[rev-vdW-DF2] clean Cu(111), ordered monolayer of the thiol C11H24S (R-SH → RS* + ½ H2, R = undecyl) (remark: this kind of calculation missed its lab check; without the metal adatoms that real thiolates bind): coverage Γ of lowest E per molecule (tested at 3.64, 4.55 and 5.21) = 3.64 molecules/nm²